Crystal & Symmetry & Theory & Result \\
\hline
Ca$_{2}$IrO$_{4}$ & #61 & r2SCAN & formation energy -2.2 eV per atom \\
Ce$_{2}$Hf$_{2}$O$_{5}$Se$_{2}$ & #139 & HSE06 & theoretical least direct gap 2.32 eV \\
NiAlGe & #129 & r2SCAN & colour CIELAB (L*) 73; colour CIELAB (a*) -3; colour CIELAB (b*) 6; colour CIELAB (C*) 6 \\
ZrAgSi & P-6m2 & r2SCAN & field gradient Vzz (Zr) -7.05 ×10²¹ V/m²; field gradient's asymmetry (Zr) 0.00; quadrupole coupling size (Zr) 30.0 MHz; highest NQR line (Zr) 9.00 MHz; field gradient Vzz (Ag) 0.76 ×10²¹ V/m²; field gradient's asymmetry (Ag) 0.00 \\
Cs3Na2UCl9 & P-3m1 & HSE06 & theoretical band gap 3.2 eV \\
ordered YPt$_{2}$In$_{0.5}$Al$_{0.5}$ & #164 & r2SCAN & shear modulus 43.3 GPa; Young's modulus 117 GPa; Poisson ratio 0.36; density 11.7 g/cm³; hydrostatic bulk modulus 136 GPa; universal anisotropy index 0.40 \\
PdP$_{3}$ & #204 & r2SCAN & permittivity at 633 nm (ε1) 16; permittivity at 633 nm (ε2) 21 \\
Sr2Mg3ZnSn4 & P-4m2 & r2SCAN & volume 27 Å³ per atom \\
HfCoNiGa & #216 & r2SCAN & states at the Fermi level 0.20 per eV per atom \\
YMg$_{2}$As$_{2}$ & #164 & r2SCAN & resistivity times mean free path along worst axis 404 ×10⁻¹⁶ Ω m² \\
Ca$_{4}$In$_{3}$ & #166 & r2SCAN & absorption of a small sphere in water (400 to 700 nm) 28 μm²/μm³; absorption of a small sphere in water (700 to 1350 nm) 5.4 μm²/μm³ \\
Ac1 Bi1 S4 Tl2 & P2/m, No. 10 & r²SCAN+rVV10 & electron effective mass 0.25 electron masses \\